Simulation summary

## Cs2AmO2F4 (C2/m)
r2SCAN results
V_zz(Cs): -3.44 ×10²¹ V/m²
cesium electric field gradient (EFG) asymmetry parameter: 0.74
absolute value of the nuclear quadrupole coupling constant of cesium: 0.286 MHz
highest ν_NQR(Cs): 0.058 MHz
V_zz(O): 4.32 ×10²¹ V/m²
oxygen electric field gradient (EFG) asymmetry parameter: 0.21

## FeNi₃ (C2/m)
r2SCAN results
d ln μ/d ln V of the magnetic moment μ: 0.57
bulk modulus of elasticity: 204 GPa